Simulation summary

amorphous In-Ga-Zn-O (In:Ga:Zn = 1:3:6), Zn atom (bonded to 4 O at 1.90 to 2.04 Å), no defects, quench #5; LAK on r2SCAN geometries (remark: such values missed their lab check; a learned potential made the glass); quadrupole coupling C_Q of ⁶⁷Zn: -19.3 MHz
amorphous In-Ga-Zn-O (In:Ga:Zn = 4:1:1), Zn atom (bonded to 5 O; to 4 O without the defect; 3.07 Å from the defect) at an O vacancy with one H 4.1 Å away (charge -1; as H on metal; the missing O was bonded to 3 In and 1 Ga; the metals nearest to the vacant site are In at 1.6 Å, In at 1.7 Å, In at 2.5 Å, In at 3.3 Å and In at 3.4 Å); LAK on r2SCAN geometries (remark: such values missed their lab check; a learned potential made the glass; it may ionize in a larger cell; metals trap two of the electrons, and in HSE06 such forms are almost never as stable as charge +1); quadrupole coupling C_Q of ⁶⁷Zn: -26.8 MHz
a-InZnO (In:Zn = 1:3), Zn atom (bonded to 4 O at 1.85 to 2.19 Å), no defects, quench #6; LAK on r2SCAN geometries (remark: such values missed their lab check; a learned potential made the glass; the sign means little, as η is near 1); quadrupole coupling C_Q of ⁶⁷Zn: 29.4 MHz
amorphous In-Ga-Zn-O (In:Ga:Zn = 1:1:2), Zn atom (with a share of the trapped electrons; neighbours O at 2.07, 2.12 and 2.15 Å; nearest metal Ga at 2.34 Å; 3.4 Å from the defect) at interstitial H (charge -1; as a hydroxyl; nearest metals Ga at 2.3 Å, Zn at 2.5 Å, Ga at 2.5 Å, Ga at 2.8 Å and Zn at 3.0 Å); r2SCAN meta-GGA (remark: such values missed their lab check; a learned potential made the glass; metals trap two of the electrons, and in HSE06 such forms are almost never as stable as charge +1; includes a lasting rearrangement of the glass; the sign means little, as η is near 1); quadrupole coupling C_Q of ⁶⁷Zn: 28.2 MHz; field-gradient asymmetry η: 0.86
a-GaZnO (Ga:Zn = 2:1), Zn atom (bonded to 4 O; 3.61 Å from the defect) at an O vacancy (charge 0; the missing O was bonded to 2 Ga and 1 Zn; nearest metals Ga at 1.7 Å, Zn at 1.7 Å, Ga at 2.4 Å, Ga at 3.2 Å and Ga at 3.5 Å); HSE06 on r2SCAN geometries (remark: such values missed their lab check; a learned potential made the glass); quadrupole coupling C_Q of ⁶⁷Zn: -17.8 MHz
a-InZnO (In:Zn = 1:2), Zn atom (bonded to 4 O; 3.30 Å from the defect) at an O vacancy holding two H (charge +2; as one H on metal and a hydroxyl; the missing O was bonded to 1 In and 3 Zn; nearest metals Zn at 1.9 Å, Zn at 2.0 Å, In at 2.2 Å, Zn at 2.2 Å and Zn at 2.8 Å); HSE06 on r2SCAN geometries (remark: such values missed their lab check; a learned potential made the glass); quadrupole coupling C_Q of ⁶⁷Zn: 20.9 MHz
amorphous In-Ga-Zn-O (In:Ga:Zn = 1:1:4), Zn atom (bonded to 4 O at 1.93 to 1.98 Å), no defects, quench #5; LAK on r2SCAN geometries (remark: such values missed their lab check; a learned potential made the glass); quadrupole coupling C_Q of ⁶⁷Zn: -17.3 MHz
amorphous In-Ga-Zn-O (In:Ga:Zn = 5:1:6), Zn atom (bonded to 5 O; to 4 O without the defect; 3.78 Å from the defect) at interstitial H (charge -1; as H on metal; nearest metals Zn at 1.6 Å, In at 2.6 Å, Zn at 2.7 Å, Ga at 3.1 Å and Zn at 3.1 Å); r2SCAN meta-GGA (remark: such values missed their lab check; a learned potential made the glass; usually not the lowest form at this charge; includes a lasting rearrangement of the glass); quadrupole coupling C_Q of ⁶⁷Zn: -14.2 MHz; field-gradient asymmetry η: 0.53
amorphous Ga-Zn oxide (Ga:Zn = 1:5), Zn atom (bonded to 4 O; 2.88 Å from the defect) at an O vacancy holding one H (charge -1; as H on metal; the missing O was bonded to 1 Ga and 2 Zn; nearest metals Ga at 1.5 Å, Zn at 1.5 Å, Zn at 1.9 Å, Zn at 3.1 Å and Zn at 3.2 Å); LAK on r2SCAN geometries (remark: such values missed their lab check; a learned potential made the glass; it may ionize in a larger cell; metals trap two of the electrons, and in HSE06 such forms are almost never as stable as charge +1); quadrupole coupling C_Q of ⁶⁷Zn: -20.5 MHz
a-InZnO (In:Zn = 1:5), Zn atom (bonded to 4 O; 3.37 Å from the defect) at an O vacancy holding one H (charge -1; as H on metal; the missing O was bonded to 2 In and 2 Zn; nearest metals Zn at 1.8 Å, Zn at 2.0 Å, In at 2.3 Å, In at 2.7 Å and Zn at 3.4 Å); r2SCAN meta-GGA (remark: such values missed their lab check; a learned potential made the glass; it may ionize in a larger cell; metals trap two of the electrons, and in HSE06 such forms are almost never as stable as charge +1); quadrupole coupling C_Q of ⁶⁷Zn: 14.1 MHz; field-gradient asymmetry η: 0.20
a-GaZnO (Ga:Zn = 1:2), Zn atom (bonded to 4 O at 1.89 to 2.09 Å), no defects, quench #4; LAK on r2SCAN geometries (remark: such values missed their lab check; a learned potential made the glass); quadrupole coupling C_Q of ⁶⁷Zn: 25.5 MHz
a-GaZnO (Ga:Zn = 1:1), Zn atom (bonded to 5 O at 1.92 to 2.47 Å), no defects, quench #7; LAK on r2SCAN geometries (remark: such values missed their lab check; a learned potential made the glass); quadrupole coupling C_Q of ⁶⁷Zn: -28.8 MHz
amorphous In-Ga-Zn-O (In:Ga:Zn = 1:3:2), Zn atom (bonded to 3 O; to 4 O without the defect; 1.77 Å from the defect) at an O vacancy (charge 0; the missing O was bonded to 1 In and 2 Zn; nearest metals Zn at 1.8 Å, In at 1.8 Å, Zn at 1.8 Å, In at 3.4 Å and In at 3.4 Å); LAK on r2SCAN geometries (remark: such values missed their lab check; a learned potential made the glass); quadrupole coupling C_Q of ⁶⁷Zn: -15.3 MHz
amorphous In-Ga-Zn-O (In:Ga:Zn = 2:1:3), Zn atom (bonded to 4 O at 1.85 to 2.35 Å), no defects, quench #7; LAK on r2SCAN geometries (remark: such values missed their lab check; a learned potential made the glass); quadrupole coupling C_Q of ⁶⁷Zn: 49.9 MHz
amorphous In-Ga-Zn oxide (In:Ga:Zn = 1:4:1), Zn atom (bonded to 4 O; 3.59 Å from the defect) at an O vacancy (charge +2; the missing O was bonded to 1 In and 3 Ga; nearest metals Ga at 2.1 Å, Ga at 2.2 Å, Ga at 2.3 Å, In at 2.5 Å and Ga at 3.1 Å); LAK on r2SCAN geometries (remark: such values missed their lab check; a learned potential made the glass; includes a lasting rearrangement of the glass; the sign means little, as η is near 1); quadrupole coupling C_Q of ⁶⁷Zn: 14.8 MHz
amorphous In-Zn oxide (In:Zn = 2:1), Zn atom (bonded to 4 O at 1.93 to 2.08 Å), defect-free, quenched sample 5; r2SCAN with semicore states (remark: such values missed their lab check; a learned potential made the glass); quadrupole coupling C_Q of ⁶⁷Zn: 21.2 MHz
amorphous In-Ga-Zn-O (In:Ga:Zn = 3:1:2), Zn atom (bonded to 4 O; 3.58 Å from the defect) at an O vacancy holding one H (charge -1; as H on metal; the missing O was bonded to 1 In, 1 Ga and 2 Zn; nearest metals Ga at 2.0 Å, Zn at 2.1 Å, Zn at 2.1 Å, In at 2.5 Å and Ga at 3.3 Å); LAK on r2SCAN geometries (remark: such values missed their lab check; a learned potential made the glass; it may ionize in a larger cell; metals trap two of the electrons, and in HSE06 such forms are almost never as stable as charge +1); quadrupole coupling C_Q of ⁶⁷Zn: -20.7 MHz
a-GaZnO (Ga:Zn = 5:1), Zn atom (bonded to 3 O; 2.86 Å from the defect) at interstitial H (charge -1; as H on metal; nearest metals Ga at 1.6 Å, Ga at 2.6 Å, Ga at 2.7 Å, Ga at 2.8 Å and Zn at 2.9 Å); HSE06 on r2SCAN geometries (remark: such values missed their lab check; a learned potential made the glass; usually not the lowest form at this charge); quadrupole coupling C_Q of ⁶⁷Zn: 52.4 MHz
a-InZnO (In:Zn = 1:1), Zn atom (bonded to 4 O; 3.24 Å from the defect) at an O vacancy holding two H (charge 0; as two H on metals; the missing O was bonded to 3 In and 1 Zn; nearest metals Zn at 1.9 Å, In at 2.1 Å, In at 2.2 Å, In at 2.8 Å and In at 3.0 Å); LAK on r2SCAN geometries (remark: such values missed their lab check; a learned potential made the glass); quadrupole coupling C_Q of ⁶⁷Zn: -17.0 MHz
amorphous In-Ga-Zn-O (In:Ga:Zn = 2:3:1), Zn atom (bonded to 4 O at 1.88 to 2.19 Å), no defects, quench #4; LAK on r2SCAN geometries (remark: such values missed their lab check; a learned potential made the glass); quadrupole coupling C_Q of ⁶⁷Zn: 34.6 MHz